We ran r²SCAN on La3Cu2Sn4 (C2/m) and found that its volume is 26.7 Å^3/atom. We ran MACE-MPA-0 (machine-learned potential) on CdPb3Se4 (I-42m) (remark: without LO-TO splitting) and found that its highest phonon wavenumber at q = 0 (without LO–TO splitting) is 139 cm-1. We ran HSE on RbNiO6I (P312) (at 3 GPa) and found that its calculated E_g (direct) is 3.301 eV and its median optical transition energy is 6.748 eV. We ran GGA-PBEsol on YScCu2O4 (P-3m1) (-3.6% biaxial strain in the (0001) plane, other dimensions held) and found that its electron effective mass is 0.83 mₑ. When MoP2 (Pa-3) is calculated with r²SCAN, the total magnetic moment per atom is 0.77 Bohr magnetons per atom. When WPd4 (I4/m) is calculated with GGA-PBEsol, the Voigt–Reuss–Hill shear modulus is 95.57 GPa, the polycrystalline Young's modulus (Hill) is 253.7 GPa, the C11 is 346.1 GPa, the C12 is 175.2 GPa, the C13 is 207.6 GPa and the C33 is 333.9 GPa. We ran GGA-PBEsol on LiZrIrSn (P4/nmm) and found that its volume is 17.3 Å^3/atom. When Ba5TaSb3O15 (P3m1) is calculated with MACE-MPA-0 (machine-learned potential), the C44 is 28.76 GPa, the Hill-averaged Poisson ratio is 0.368, the polycrystalline longitudinal elastic wave velocity v_l is 4.672 km s⁻¹, the transverse elastic wave velocity in the polycrystal is 2.132 km s⁻¹ and the θ_D from elastic constants is 289.7 K. We ran SevenNet-l3i5 (machine-learned potential) on Rh2NiAl4 (R-3m) (-4.5% biaxial strain in the (0001) plane) and found that its volume is 14.1 Å^3/atom. When Ba3Be3As2PH3 (R3) (+2.4% biaxial strain in the (10-10) plane) is calculated with GGA-PBEsol (remark: doubtful), the electron effective mass is 1.22 mₑ. When C54 TiGe2 (Fddd) (+1% biaxial strain in the (010) plane, other dimensions held) is calculated with mBEEF, the electronic density of states near the Fermi level (within about 0.2 eV) is 0.359 states/eV per atom. When MgZn2SeTe2 (P3m1) is calculated with TASK, the electron effective mass is 0.19 mₑ. We ran LDA on Ti3VN4 (Cmmm) and found that its electronic density of states near the Fermi level (within about 0.2 eV) is 0.492 states/eV per atom. We ran MS0 on Lu4InGaN2 (P-6m2) and found that its electronic density of states near the Fermi level (within about 0.2 eV) is 0.443 states/eV per atom. When CdAsP (C2) (at 1 GPa) is calculated with LDA, the calculated bandgap is 0.00 eV. When Sr2Pd3AuBi4 (P-4m2) is calculated with PET-MAD-S 1.6 (machine-learned potential), the volume is 26.1 Å^3/atom. When Ti2SbBi (R-3m) is calculated with SOGGA, the formation energy from the elements is -0.20 eV/atom. When SrCu2GeS4 (I-42m) (on the lattice of CaCu2GeS4) is calculated with HSE, the strong-absorption edge at α = 10 × 10⁴ cm⁻¹ is 3.516 eV, the reflectance R at λ = 589 nm is 18.48 %, the refractive index at 589 nm is 2.508, the optical constant k at λ = 589 nm is 0.000, the refractive index at 193 nm is 2.395 and the optical constant k at λ = 193 nm is 1.377. When Hf2PdSi2 (P4/mbm) is calculated with SevenNet-l3i5 (machine-learned potential), the lowest Γ-point phonon frequency excluding acoustic modes (imaginary reported as negative) is 59.10 cm-1. We ran HSE on PbLa2O4 (Cmcm) and found that its formation energy from the elements is -2.73 eV/atom. We ran SevenNet-l3i5 (machine-learned potential) on beta-CuCNS (P63mc) (+3.38% shear strain between [0001] and [11-20]) and found that its strain energy E_s is 0.434 meV atom⁻¹ and its τ is 0.237 GPa. We ran mBEEF on HfCo5 (F-43m) and found that its formation energy from the elements is -0.23 eV/atom. When Na2TlAsO4 (I-42m) is calculated with HSE, the volumetric mass density is 5.081 g/cc, the mean nearest-neighbour distance is 2.002 Å, the unit-cell parameter a is 5.749 Å, the unit-cell edge length c is 7.699 Å and the mean distance between the arsenic site and the 4 closest atoms is 1.702 Å. When ordered NaMg0.5Hg0.5F3 (R3) (R3 order with 77% unlike pairs) is calculated with GGA-PBEsol, the volume is 13.4 Å^3/atom.